Calculated properties

Formula  Symmetry  Theory  Real part of the dielectric function at 633 nm  Imaginary part of the dielectric constant at a wavelength of 633 nm
CuIn2S4  No. 227  r²SCAN  3.7  0.69